Computed values

Calculations on the reaction Mo(C6H6)2 → C12H11Mo* + H* (by C-H scission) at a full inhibitor layer of aniline (bound by aniline → C6H6N* + ½ H2; 2.7 per nm²), less one molecule per cell, on clean (110) surface of tungsten (surface cell area 1.48 nm², p = 10 Pa) with transition-state theory on optB88-vdW//r²SCAN+rVV10 (remark: not checked against measurements; a spectator ligand has slipped on or left its metal; an unconfirmed saddle; other bonds change too; with estimated vibrations) yield a base-10 logarithm of the reverse rate coefficient in s⁻¹ at 250 °C of 3.7.

Calculations on tetrakis(dimethylamido)hafnium adsorbed on a full inhibitor layer of phenylphosphonic acid (bound by PhPO3H2 + OH* → PC6H5O3* + H* + H2O; 3.3 per nm²), less one molecule per cell, on amorphous HfO₂ with 6.7 OH/nm² (surface cell area 1.19 nm², p = 10 Pa) with transition-state theory on HSE06-D3(BJ)//r²SCAN+rVV10 (remark: not checked against measurements; one patch of a glass that a learned potential made; with estimated vibrations) yield a log10 of the equilibrium fractional coverage by the intact molecule at 250 °C, ignoring reactions of -6.4.